According to rev-vdW-DF2, CH3 adsorbed on Mo(321) precovered with 5.4 C per nm² (1.11 nm² cell) (remark: the surface itself rearranges; the layer rearranges into a lower form than its reference) has a shortest C–Mo bond length between adsorbate and surface of 2.21 Å and a max. C-H bond length (adsorbate) of 1.12 Å.